[DFT (r2SCAN)] MoSiC2 in P3m1, neutral Si vacancy (site 2 of 2), 32-atom cell: mean outward relaxation of the nearest neighbours around the defect = 0.272 Å, largest displacement of a host atom = 0.306 Å
[DFT (PBEsol)] trigonal Ga2Al4PAs5 in P3m1, #156, neutral point defect Va_{As} (site 2 of 5), cell size N_atoms = 36: mean outward relaxation of the nearest neighbours around the defect = -0.314 Å, largest displacement of a host atom = 0.420 Å
[DFT (PBE)] (001)-oriented cubic nickel hydride surface in Fm-3m, #225, thickness t = 7.4 Å: work function Φ = 4.8 eV
[DFT (PBEsol)] (100)-oriented orthorhombic osmium disulfide surface in Pnnm, #58, thickness t = 18.0 Å: work function Φ = 5.0 eV